monoclinic GeBr2F10 in P21/c, electrons as charge carriers; HSE06 + SOC; Seebeck coefficient S at T = 600 K and doping concentration 1e+18 cm⁻³ -674 μV/K; Seebeck coefficient S at T = 600 K and doping concentration 1e+19 cm⁻³ -476 μV/K; Seebeck coefficient S at T = 600 K and doping concentration 1e+20 cm⁻³ -280 μV/K; Seebeck coefficient S at T = 600 K and doping concentration 1e+21 cm⁻³ -105 μV/K
half-Heusler ScPdSb; r2SCAN; vib. free energy (50 K) 29 meV per atom; vib. free energy (100 K) 25 meV per atom; vib. free energy (200 K) 6 meV per atom; vib. free energy (298 K) -24 meV per atom; vib. free energy (600 K) -160 meV per atom; vib. free energy (1000 K) -400 meV per atom
triclinic BaCo(SO4)2 in P-1; r2SCAN+U; root-mean-square displacement of Ba along one axis at 0 K 0.042 Å; root-mean-square displacement of Co along one axis at 0 K 0.044 Å; root-mean-square displacement of S along one axis at 0 K 0.043 Å; root-mean-square displacement of O along one axis at 0 K 0.065 Å
hexagonal BaSb in P-6m2; r2SCAN+rVV10 and r2SCAN; elastic stiffness constant C11 55.6 GPa; elastic stiffness constant C12 31.6 GPa; elastic stiffness constant C13 13.1 GPa; elastic stiffness constant C33 43.8 GPa; elastic stiffness constant C44 18.8 GPa